Simulation summary

crystal	symmetry	system	method	remark	formation energy [eV per atom]	expt.
AgNO2	Imm2	-	r2SCAN+D3(BJ)	-	-0.15	formation enthalpy -44.4 kJ/mol (298.15 K)
Tm4CdHgS8 (thulium cadmium mercury sulfide)	F-43m	-	MACE-MPA-0 (machine-learned potential)	-	-1.61	-
SnGeSi4O12	C2	-	r²SCAN	doubtful: it includes the strain energy of another functional's geometry	-2.56	-
L12 Ni3Si	-	-	GGA-PBEsol	-	-0.53	formation enthalpy -149 kJ/mol (298 K)
Hg2PbSn intermetallic	Cmmm	-	PW91	doubtful: it includes the strain energy of another functional's geometry	0.06	-
Mo2WGeSi5	Cm	-	PET-OMAD-S (machine-learned potential)	-	-0.48	-
ZnHgS2	Cm	-	GGA-PBE	-	-0.45	-
Mg4AsBr5	P-62m	-	LDA	-	-1.39	-
Cd2P3I	C2/c	-	SCAN	doubtful: it includes the strain energy of another functional's geometry	-0.33	-
Sc2GaAlO6 (scandium gallium aluminum oxide)	R3	-	PBE+rVV10L	doubtful: it includes the strain energy of another functional's geometry	-3.01	-
rock-salt ZrN	Fm-3m	-	r²SCAN	-	-1.94	formation enthalpy -1.89 eV/atom (298 K)
Nb2SC MAX phase	-	-	PET-MAD-S 1.6 (machine-learned potential)	-	-0.99	-
LaY2LuO6 (lanthanum yttrium lutetium oxide)	P3m1	-	r²SCAN	doubtful: it includes the strain energy of another functional's geometry	-3.74	-
PtPdSi2	Pmn21	-	vdW-DF-cx	doubtful: it includes the strain energy of another functional's geometry	-0.60	-
HfSeS	-	sheet	PET-OMAD-S (machine-learned potential)	-	-1.45	-
Ga3AlSb4 (gallium aluminum antimonide)	Cm	-	MACE-MPA-0 (machine-learned potential)	-	-0.17	-
Co3Ni2Cu	P-3m1	-	GGA-PBE	-	0.01	-
Tl2SrPbI6	C2/m	-	GGA-PBEsol	-	-1.11	-
ScIn2Al2N5	R3m	-	GGA-PBEsol	-	-0.85	-
Ag2Sb2Te3Se	I4/mmm	-	GGA-PBEsol	-	-0.05	-
thortveitite (Sc2Si2O7)	C2/m	-	GGA-PBE	-	-3.17	-
Ge3Sn3P6N2	P-6	-	GGA-PBE	-	0.10	-
Si2GeSn	P3m1	-	GGA-PBEsol	-	0.13	-
In5As3Sb2	Imm2	-	GGA-PBE	-	-0.18	-
HfZrO4 (hafnium zirconium oxide)	Pban	-	GGA-PBE	-	-3.45	-
ScNi6C2S2	Pm	-	LDA	-	-0.27	-
Al5P3As2	Imm2	-	PBE+D3(BJ)	doubtful: it includes the strain energy of another functional's geometry	-0.52	-
Tl6TaNbS4Se4	Cmm2	-	MACE-MPA-0 (machine-learned potential)	doubtful: it relaxed to a cell whose proportions differ from the given one's by over 8%	-0.65	-
Cs3Sr2PbCl9 (cesium strontium lead chloride)	P-3m1	-	r2SCAN+D3(BJ)	doubtful: it includes the strain energy of another functional's geometry	-2.37	-
Ag2Cu3Al5 intermetallic	C2/m	-	GGA-PBEsol	-	-0.15	-
AlIn2GaAsP3	Cm	-	r²SCAN	-	-0.47	-
Nb2Br5Cl3	Cm	-	r2SCAN+D3(BJ)-ATM	-	-1.38	-